Calculated properties

r2SCAN on PBEsol geometries run on CuAl (space group C2/m), site-exchange disorder, long-range order parameter S = 0.90, with 1 fully ordered and 0 fully disordered finished: density of states at the Fermi level = 0.20 states/(eV atom), energy above the perfect crystal = 0.031 eV/atom
r2SCAN on PBEsol geometries run on CoSi2 (space group Fm-3m), random substitution of silicon by boron, defect-to-lattice-site ratio 5.8:100, corresponding to 9% of the silicon positions (remark: many defects may have changed form on relaxing) finished: density of states at the Fermi level = 0.30 states/(eV atom)
r2SCAN on PBEsol geometries run on HfN (space group Fm-3m), randomly placed Cl atoms on N sites, 5.8 per 100 lattice sites, or 12% of the N sites finished: density of states at the Fermi level = 0.32 states/(eV atom)
PBEsol run on TaSi2 (space group P6222), randomly located tantalum vacancy defects (V_Ta), defect-to-lattice-site ratio 12.2:100, corresponding to 37% of the tantalum positions finished: density of states at the Fermi level = 0.35 states/(eV atom)
PBEsol on rescaled r2SCAN geometries run on IrAl (space group Pm-3m), free-standing 0.57 nm diameter [110] nanowire, 8 atoms per repeat, as Al4Ir4 finished: density of states at the Fermi level (broadened, with the Fermi level inside its gap) = 0.0755 states/(eV atom)
LDA on PBEsol geometries run on Al5W (space group P6322), randomly placed W atoms on Al sites, 6.2 per 100 lattice sites, or 8% of the Al sites finished: density of states at the Fermi level = 0.30 states/(eV atom)
RPBE on rescaled r2SCAN geometries run on RhAl (space group Pm-3m), freestanding [111]-oriented nanowire, 0.57 nm in diameter,, wire stoichiometry Al5Rh5, 10 atoms in the 1D unit cell finished: density of states at the Fermi level (broadened, with the Fermi level inside its gap) = 0.462 states/(eV atom)
LDA on PBEsol geometries run on TaN (space group P-6m2), random substitution of tantalum by silicon, defect-to-lattice-site ratio 5.9:100, corresponding to 12% of the tantalum positions finished: density of states at the Fermi level = 0.14 states/(eV atom)
r2SCAN run on Ir (space group Fm-3m), free-standing (100) nanofilm (thickness 0.39 nm), 2 ML thick (remark: the relaxation wasn't fully converged; magnetic here, unlike the bulk, perhaps spuriously; functionals differ widely on its moments) finished: density of states at the Fermi level = 1.30 states/(eV atom)
r2SCAN run on Cu (space group Fm-3m), free-standing 1.86 nm thick (111) film, 9 atomic layers, with 9 O atoms/nm² adsorbed in an ordered layer on the top face (remark: magnetic here, unlike the bulk, perhaps spuriously; functionals differ widely on its moments) finished: density of states at the Fermi level (per atom of the conductor) = 0.328 states/(eV atom)
PBEsol run on Al3Zr (space group I4/mmm), antisite disorder, D023 structure, long-range order parameter 0.49, where 1 is ordered and 0 random (remark: a cell changed shape, which a film might not allow) finished: density of states at the Fermi level = 0.50 states/(eV atom), energy above the perfect crystal = 0.243 eV/atom
PBEsol run on Al (space group Fm-3m), randomly located boron interstitial defects (B_i), concentration of 12.0 per 100 host sites finished: density of states at the Fermi level = 0.39 states/(eV atom)
RPBE on rescaled r2SCAN geometries run on TaAs (space group I41md), free-standing 1.17 nm thick (001) film, 8 atomic layers, unlike faces with the top one Ta-terminated (remark: a lower magnetic state may have been missed) finished: density of states at the Fermi level = 0.484 states/(eV atom)
r2SCAN on PBEsol geometries run on RuAl (space group Pm-3m), random substitution of aluminum by ruthenium, defect-to-lattice-site ratio 6.1:100, corresponding to 12% of the aluminum positions (remark: run without spin, though such a defect may be magnetic) finished: density of states at the Fermi level = 0.85 states/(eV atom)
RPBE on rescaled r2SCAN geometries run on MoSi2 (space group I4/mmm), free-standing 1.19 nm thick (101) film, 12 atomic layers, both faces Si-terminated and cut 0.99 Å above the next Mo layer finished: density of states at the Fermi level = 0.473 states/(eV atom)
PBEsol on rescaled r2SCAN geometries run on NiAl (space group Pm-3m), free-standing 0.2 nm thick (110) film, 1 atomic layer finished: density of states at the Fermi level = 0.532 states/(eV atom)